Computed values

r2SCAN meta-GGA run on orthorhombic Al₅Ga₃Ca₂ in Ibam, no. 72 finished: average Ca Bader charge = 1.39 e, average Ga Bader charge = -1.92 e, average Al Bader charge = 0.60 e